Sr10Fe10O29 (Pmmm, no. 47) by PBEsol+DMFT at 600 K with no U on the anions, paramagnetic, from the conductivity under 0.5 eV -> plasma energy of the conductivity under 0.5 eV by DMFT 2.00 eV
Ni2In-type dicobalt germanide, double counting: fixed, kelvin: 600, wavelength: 633 by r2SCAN+DMFT at 600 K with a fixed double counting, paramagnetic, from the conductivity under 0.5 eV -> plasma energy of the conductivity under 0.5 eV by DMFT 4.15 eV